Calculated properties

According to DFT (r2SCAN), La2MnIr4Si3 (P-4m2, no. 115) has a bulk modulus of 166 GPa.